DFT results

Crystal, System, Functional, Remark, Result
Si₀.₅Ge₀.₅(100)-(2×1):H (one H bonded to each dimer atom), "band of the Si-H stretch of SiH bonded to Ge and two Si (mixed with the Si-H stretch of SiH bonded to two Ge and Si; Si-H stretch of SiH bonded to three Ge; one mode per cell), cell area 1.2 nm²", PBEsol, not checked against measurements; one random arrangement of the alloy, absolute IR intensity A per cell (E-field perpendicular to the surface) 3.3 km/mol
amorphous SiO₂ with a surface OH density of 4.1 nm⁻², "band of the Si-O stretch of O bonded to Hf and Si (the lower in wavenumber of 2 such; one mode per cell) at the reacting site after the step (O)2Hf(NEtMe)2* + H2O → (O)2Hf(NEtMe)(OH)* + HNEtMe (earlier: Hf(NEtMe)4 binds at O-H and loses NEtMe as HNEtMe, then the grafted group loses NEtMe as HNEtMe to another O-H), cell area 1.5 nm²", rev-vdW-DF2, "not checked against measurements; one small patch, and a learned potential made the glass; the product may have lower forms", absolute IR intensity A per cell (E-field perpendicular to the surface) 11 km/mol
β-Si₃N₄(0001) with surface densities of 6.0 nm⁻² for OH and 6.0 nm⁻² for NH, "band of the bend of NH bonded to two Si (mixed with the torsion of OH bonded to Si; the lower in wavenumber of 2 such; one mode per cell) at the reacting site before the step O-H* + Hf(NMe2)4 → O-Hf(NMe2)3* + HNMe2, cell area 1.5 nm²", rev-vdW-DF2, not checked against measurements, absolute IR intensity A per cell (E-field perpendicular to the surface) 6.1 km/mol
H-passivated Si(001)-2×1, "band of the bend of GeH bonded to B, Ge and two Si (mixed with the Ge-B stretch of BH2 bonded to two Ge; 2 modes per cell) at the reacting site after the step BH3(g) + H* → BH2* + H2(g) (at a surface Ge atom next to Ge), cell area 2.4 nm²", PBEsol, "not checked against measurements; the product may have lower forms; rough, from few k-points", "infrared band strength per cell, summed over the two in-plane axes 260 km/mol"
bare Mo(110), "band of the Mo-O stretch of O bonded to Mo (one mode per cell) at the reacting site after the step MoOCl4 → MoOCl3* + Cl*, 1.1 nm² cell", rev-vdW-DF2, not checked against measurements; the product may have lower forms, absolute IR intensity A per cell (E-field perpendicular to the surface) 56 km/mol
amorphous InGaZnO₄ with a surface OH density of 6.9 nm⁻², "band of the bend of OH bonded to Ga (one mode per cell) at the reacting site before the step O-H* + O-SiMe2(NMe2)* → (O)2SiMe2* + HNMe2 (earlier: SiMe2(NMe2)2 binds at O-H and loses NMe2 as HNMe2), cell area 1.2 nm²", r2SCAN+rVV10, "not checked against measurements; one small patch, and a learned potential made the glass", absolute IR intensity A per cell (E-field perpendicular to the surface) 12 km/mol
hydroxylated (1̄11)-oriented monoclinic HfO₂ surface with 2.3 × 10¹⁴ terminal and 2.3 × 10¹⁴ bridging OH per cm², "band of the bend of OH bonded to Hf (one mode per cell) at the reacting site before the step O-H* + GaEt3 → O-GaEt2* + C2H6, cell area 1.3 nm²", PBEsol, not checked against measurements, absolute IR intensity A per cell (E-field perpendicular to the surface) 18 km/mol
Ru(0001) with hcp-site O at one-quarter-monolayer coverage in a (2×2) arrangement, "band of the antisymmetric C-H stretch of CH3 bonded to N (mixed with the C-H stretch of CH3 bonded to N; the 3rd highest in wavenumber of 3 such; 2 modes per cell) at the reacting site after the step Hf(NMe2)4 → Hf(NMe2)3* + NMe2*, cell area 1.0 nm²", r2SCAN+rVV10, not checked against measurements; the product may have lower forms, absolute IR intensity A per cell (E-field perpendicular to the surface) 5.8 km/mol
hydroxylated α-Al₂O₃(0001) surface with 15.3 bridging OH groups per nm², "band of the bend of CH bonded to two C and Ru (mixed with the C-C stretch of CH bonded to two C and Ru; the 2nd highest in wavenumber of 5 such; 2 modes per cell) at the reacting site after the step O-H* + RuCp2 → O-Ru(C5H5)* + CpH, cell area 1.4 nm²", rev-vdW-DF2, not checked against measurements; the product may have lower forms, absolute IR intensity A per cell (E-field perpendicular to the surface) 2.3 km/mol
otherwise hydrogen-saturated 2×1 germanium (001) surface, "band of the symmetric Ge-H stretch of GeH3 bonded to Ge (2 modes per cell) at the reacting site after the step Ge2H6(g) → GeH3* + GeH3* (at the two atoms of one dimer (bare Ge and bare Ge)), cell area 2.6 nm²", PBEsol, "not checked against measurements; the product may have lower forms; rough, from few k-points", "infrared band strength per cell, summed over the two in-plane axes 110 km/mol"
otherwise H-saturated 4H-SiC(112̄0) surface, "band of the Si-H stretch of SiH bonded to three C (the lower in wavenumber of 2 such; one mode per cell) beside the reacting site before the step SiH4(g) → SiH3* + H* (at two bonded surface atoms (bare Si and bare C)), cell area 1.1 nm²", r2SCAN+rVV10, not checked against measurements, absolute IR intensity A per cell (E-field perpendicular to the surface) 28 km/mol
hydroxylated m-ZrO₂(001) with 7.5 bridging OH/nm², "band of the bend of OH bonded to two Zr (the 2nd highest in wavenumber of 4 such; 3 modes per cell) at the reacting site after the step O-H* + HfCl4 → O-HfCl3* + HCl, cell area 1.1 nm²", PBEsol, "not checked against measurements; the product may have lower forms; rough, from few k-points", "infrared band strength per cell, summed over the two in-plane axes 720 km/mol"
AlN(0001) covered by 3/4 ML NH₂ + 1/4 ML NH₃ at Al atop sites, "band of the Al-N stretch of NH3 bonded to Al (mixed with the motion of the slab's own bonds; wag of NH2 bonded to Al; 5 modes per cell), cell area 1.0 nm²", r2SCAN+rVV10, not checked against measurements; the slab has an unscreened polarization field, absolute IR intensity A per cell (E-field perpendicular to the surface) 4.3 km/mol
bare Cu(111) surface, "band of the rock of CH3 bonded to Si (the 3rd highest in wavenumber of 3 such; one mode per cell) at the reacting site after the step SiMe3(NMe2) → SiMe3* + NMe2*, cell area 0.9 nm²", r2SCAN+rVV10, not checked against measurements; the product may have lower forms, absolute IR intensity A per cell (E-field perpendicular to the surface) 0.0 km/mol